Within optB86b-vdW, tetragonal MnRh2In in P4/mmm, tetragonal (ε_biax = +2% in the (001) plane) is found to have a magnetic moment per atom of 1.08 Bohr magnetons per atom. monoclinic Zr4PdPt3Ge4 in Pm, monoclinic was studied in AM05, where its computed band gap Eg equals 0.00 eV.